Q: What does PBEsol ΔSCF on HSE06 geometries give for an Al atom (bonded to 4 O at 1.70 to 1.84 Å; 3.0 Å from the defect's centre; 1.9 Å into the amorphous Al2O3 from the interface) at an O vacancy with added S (charge +2; 0.7 Å into the amorphous InGaZnO4 from the interface) in a stack of amorphous Al2O3/amorphous InGaZnO4 heterostructure (remark: atoms' shifts narrowly missed their lab check; one small model of the interface; includes a wider rearrangement of the stack; atoms move off their sites; the frozen core made Al's shifts 12% off in test molecules)?
A: The Al 2p core-level shift with respect to the mean binding energy in the interior of a-Al2O3 without the defect is 0.49 eV, the aluminum 2p chemical shift excluding final-state screening, referred to the average photoemission line inside the amorphous Al2O3 film without the defect is 0.58 eV and the final-state shift ΔEFS(Al 2p) vs. the mean line inside a-Al2O3 without the defect is -0.09 eV.

Q: What does transition-state theory with Eckart tunneling on PW6B95-D3(BJ)//ωB97X-D3(BJ) give for the gas-phase ligand exchange Sn(CH3)Cl3 + Al(CH3)3 → Sn(CH3)2Cl2 + Al(CH3)2Cl (remark: not checked against measurements; overstated, as the saddle lies below the reactants)?
A: The log₁₀ of the second-order rate constant (cm³ molecule⁻¹ s⁻¹) in the infinite-pressure limit at 100 °C is -15.8, the log₁₀ of the second-order rate constant (cm³ molecule⁻¹ s⁻¹) in the infinite-pressure limit at 200 °C is -15.7, the log₁₀ of the second-order rate constant (cm³ molecule⁻¹ s⁻¹) in the infinite-pressure limit at 300 °C is -15.6 and the log₁₀ of the second-order rate constant (cm³ molecule⁻¹ s⁻¹) in the infinite-pressure limit at 400 °C is -15.5.

Q: What does transition-state theory on rev-vdW-DF2 on r²SCAN+rVV10 geometries give for one Ne atom on free-standing monolayer 1H-MoS2 with a vacancy of one Mo and all its six S neighbours (remark: not checked against measurements; the empty opening is metastable; rough, by a factor of ten or more; no tunnelling)?
A: The log10 of the permeation rate per pore in s⁻¹ from the gas at 1 bar and 25 °C is -0.4 and the log10 of the permeation rate per pore in s⁻¹ from the gas at 1 bar and 400 °C is 3.7.

Task: estimate the rev-vdW-DF2 result for a bilayer of WSiGeN4 (N-Ge-N-W-N-Si-N from the bottom) on MoSi2N4 in AbBcBbA BcCaCcB stacking (sites lettered from the bottom, anions in capitals, strained to a common lattice) (remark: not checked against measurements).
Answer: VBM relative to the vacuum level above -4.804 eV and conduction band edge Ec relative to the vacuum level on the upper side -3.396 eV

Q: What does HSE06-D3(BJ)//r²SCAN+rVV10 give for the reaction AsH2* + H* → AsH* + H2(g) (elimination from an adsorbed fragment; the group's H leaves with the other site's H) at two bonded surface atoms (Ge-AsH2 and Ge-H) on otherwise H-covered Si(110) (1.25 nm² cell) (remark: not checked against measurements)?
A: The ΔE_rxn,sep at the best site found is 1.39 eV.

Task: estimate the r²SCAN+rVV10 result for the reaction N-SiH2(NMe2)* + NH3 → N-SiH2(NH2)* + HNMe2 (co-reactant's ligand exchange; following N-H* + SiH2(NMe2)2 → N-SiH2(NMe2)* + HNMe2; the grafted Si is bonded to one NH of the surface) on β-Si3N4(0001) with 6.0 NH2 and 6.0 NH per nm² (1.50 nm² cell).
Answer: d(Si–N) of the new bond in the product 1.73 Å

Task: estimate the r²SCAN+rVV10 result for layered hexagonal phase of AlN containing zinc at 16.7% and hafnium at 16.7% of the cation sites, constrained to stay flat (on a wurtzite-phase (0001) template at -3% epitaxial strain, single quasirandom Al32Zn8Hf8N48 supercell).
Answer: V per cation 21.17 Å^3, lattice constant ratio (c/a) 1.614 and σin-plane, mean (+ tensile, − compressive) -32.2 GPa

Q: What does DD-PBE0 on HSE06 geometries give for N on O's site next to Si on La's site in hexagonal La2O3 in P-3m1 (charge +3, spin 1/2, on the O site with 4 La at a mean 2.39 Å, about C1 symmetry, nucleus: O with 1 N at 1.36 Å and 4 La at 2.71 to 3.03 Å, 1.36 Å from the atom with the most spin)?
A: The Fermi contact hyperfine coupling a_iso of ¹⁷O is -26.8 MHz, the electron–nuclear dipolar coupling constant T for ¹⁷O (A∥ = A_iso + 2T) is -49.0 MHz, the e²qQ/h for ¹⁷O is -11.4 MHz and the atomic spin population (Voronoi partitioning) is 0.280 electrons.